Simulation summary

When a surface Ru atom (bonded to H and 9 Ru, and to C of the adsorbate; level with the adsorbate-free surface's top heavy atom) beside intact adsorbed Ru(EtCp)2 on bare Ru(0001) (coverage 0.99 per nm²) is calculated with r2SCAN ΔSCF on r2SCAN+rVV10 geometries (remark: its lab check passed, but had no case like this; at best metastable, as a reacted form is lower), the core-level Ru 3d5/2 binding energy (from the Fermi level, calibrated to one measured line) is 279.72 eV, the core-level Ru 3d5/2 binding-energy shift (relative to the substrate's own line) is -0.28 eV, the initial-state part of the Ru 3d5/2 shift (relative to the substrate's own line) is -0.24 eV and the final-state (screening) part of the Ru 3d5/2 shift (relative to the substrate's own line) is -0.04 eV.